Crystal, Space group, Case, Method, Remark, Result
CrIrTe, No. 63, -, r2SCAN+D3(BJ), -, density of states within about 0.2 eV of the Fermi level 0.351 states/eV per atom
SiTiV, No. 139, -, DFT-LDA, -, density of states within about 0.2 eV of the Fermi level 0.874 states/eV per atom
Hf2N4TiZr, No. 10, keeping the Hf2TiNbN4 lattice, HSE03, -, density of states within about 0.2 eV of the Fermi level 0.323 states/eV per atom
AuF6Y, No. 148, -, WC, doubtful: it relaxed to a cell whose proportions differ from the given one's by over 8%, density of states within about 0.2 eV of the Fermi level 1.131 states/eV per atom
AgAl2Sc3, No. 123, -, GGA-PBEsol, doubtful, density of states within about 0.2 eV of the Fermi level 0.659 states/eV per atom
TiRu5, Cmmm, -, HSE03, -, density of states within about 0.2 eV of the Fermi level 0.736 states/eV per atom
CuNiSb, No. 129, -, LDA (VWN), -, density of states within about 0.2 eV of the Fermi level 0.593 states/eV per atom
Ca3AlN3, P4/mmm, -1% uniaxial strain along [001], r²SCAN, -, "density of states within about 0.2 eV of the Fermi level 0.249 states/eV per atom; energy relative to the unstrained cell 0.630 meV/atom; uniaxial stress, positive in tension -1.285 GPa"
SSeTe2Zr2, No. 156, keeping the Mo2SSeTe2 lattice, r²SCAN, -, density of states within about 0.2 eV of the Fermi level 0.814 states/eV per atom
VMo2B2, P4/mbm, -, r2SCAN-L, -, density of states within about 0.2 eV of the Fermi level 0.506 states/eV per atom
AgCo4Ta, No. 216, -, HSE, -, density of states within about 0.2 eV of the Fermi level 0.539 states/eV per atom; spin polarisation near the Fermi level -28.35 %; largest spin moment on one atom 2.028 μB
FePb2, No. 136, -, LAK, not the ground state, density of states within about 0.2 eV of the Fermi level 0.451 states/eV per atom; spin polarisation near the Fermi level -11.92 %; largest spin moment on one atom 2.958 μB
TaVSi2P2, P4mm, -, HSE, -, density of states within about 0.2 eV of the Fermi level 0.153 states/eV per atom
nickel(III) fluoride, No. 221, keeping the TiF3 lattice, r2SCAN+SOC, doubtful, density of states within about 0.2 eV of the Fermi level 1.181 states/eV per atom; largest spin moment on one atom 1.394 μB
Pd2W, No. 71, "+3% (001) biaxial strain, out-of-plane dimension fixed", r²SCAN, -, "density of states within about 0.2 eV of the Fermi level 0.571 states/eV per atom; mean Fermi velocity 5.167 10⁵ m/s; energy relative to the unstrained cell 47.08 meV/atom; mean in-plane stress, positive in tension 15.59 GPa"
MgNb2Rh3, No. 123, -, OFR2, -, density of states within about 0.2 eV of the Fermi level 0.906 states/eV per atom
Y2B, R-3m, -, PBEsol+U, -, density of states within about 0.2 eV of the Fermi level 1.766 states/eV per atom; mean Fermi velocity 1.791 10⁵ m/s
CrB-type GeY, -, uniaxial strain ∥ [100]: -3.6%, r²SCAN, -, "density of states within about 0.2 eV of the Fermi level 0.512 states/eV per atom; mean Fermi velocity 4.534 10⁵ m/s; uniaxial stress, positive in tension -4.396 GPa"
CuSn, No. 191, -, r2SCAN+D3(BJ)-ATM, -, density of states within about 0.2 eV of the Fermi level 0.383 states/eV per atom
ordered W0.5Mo0.5Si, No. 187, -, BEEF-vdW, -, density of states within about 0.2 eV of the Fermi level 0.358 states/eV per atom; mean Fermi velocity 4.306 10⁵ m/s
Bi2PbZn, No. 122, -, GGA-PBEsol, -, density of states within about 0.2 eV of the Fermi level 0.211 states/eV per atom; shear modulus (Hill average) 12.39 GPa; Young's modulus (Hill average) 33.47 GPa; elastic constant C11 47.19 GPa; elastic constant C12 32.17 GPa; elastic constant C13 32.19 GPa
TiMoCN, I-4m2, -, BLYP, -, density of states within about 0.2 eV of the Fermi level 0.596 states/eV per atom
Cr2Co, Fd-3m, "-1.5% biaxial strain in the (111) plane, other dimensions held", GGA-PBEsol, "doubtful: the average over energy may be far from the value at the Fermi level itself, and can even change the other way", density of states within about 0.2 eV of the Fermi level 1.035 states/eV per atom
MoV3, No. 71, -, HISS, -, density of states within about 0.2 eV of the Fermi level 0.978 states/eV per atom; mean Fermi velocity 4.318 10⁵ m/s